DFT results

Cl substituting for Ni at the Σ3 (112)[1-10] symmetric tilt grain boundary in CsCl-type NiAl, boundary loaded with 1.24 solute atoms per nm² by r2SCAN meta-GGA (remark: not checked against measurements) -> segregation energy at the most favourable site relative to the corresponding bulk NiAl site, negative if bound -0.62 eV